First-principles data

We ran rSCAN on monoclinic CsLiHfBr₄Cl₂ (C2, no. 5) (remark: doubtful: it includes the strain energy of another functional's geometry) and found that its energy of formation is -2.0 eV per atom.

When orthorhombic Zn₅Se₂S₂Te (Imm2, no. 44) is calculated with PET-OMAD-S+D3(BJ) (machine-learned potential), the energy of formation is -0.6 eV per atom.

We ran OFR2 on SrIr2As2 (I4/mmm) and found that its energy of formation is -0.6 eV per atom.

When ScInGaN3 (P3m1) is calculated with WC, the energy of formation is -0.6 eV per atom.

We ran DFT-LDA on rhombohedral SrGa₃ (R3̄m, no. 166) (remark: doubtful: it includes the strain energy of another functional's geometry) and found that its energy of formation is -0.4 eV per atom.

When tetragonal TiIn₃ (I4/mmm, no. 139) is calculated with AM05, the energy of formation is -0.1 eV per atom.

We ran mBEEF on MgLuPt2Al2 (P-3m1) and found that its energy of formation is -1.1 eV per atom.

When Li2La4Pd3Pt3 (I4/mmm) is calculated with optB88-vdW (remark: doubtful: it includes the strain energy of another functional's geometry), the energy of formation is -0.9 eV per atom.

We ran BEEF-vdW on orthorhombic Ba₂Au₃Si (Pmm2, no. 25) and found that its energy of formation is -0.7 eV per atom.

When tetragonal Rb₂MgCl₄ (I4/mmm, no. 139) is calculated with r2SCAN+D3(BJ)-ATM, the energy of formation is -2.3 eV per atom.

When cubic Zr₄Rh₄AsP₃ (P4̄3m, no. 215) is calculated with r2SCAN meta-GGA, the energy of formation is -1.2 eV per atom.

We ran r2SCAN meta-GGA on Ag3AsSe4 (P-43m) and found that its energy of formation is -0.1 eV per atom.

When rhombohedral ZrSi₃Ge₄ (R3m, no. 160) is calculated with optB88-vdW (remark: doubtful: it includes the strain energy of another functional's geometry), the energy of formation is 0.2 eV per atom.

We ran DFT-LDA on orthorhombic Mo₂PtNi (Pmm2, no. 25) and found that its energy of formation is -0.2 eV per atom.

When trigonal NbMo₂RuN₄ (P3m1, no. 156) is calculated with AM05 (remark: doubtful: it includes the strain energy of another functional's geometry), the energy of formation is -0.4 eV per atom.

We ran DFT (PBEsol) on monoclinic Mg₂HfS₃O (Cm, no. 8) and found that its energy of formation is -1.8 eV per atom.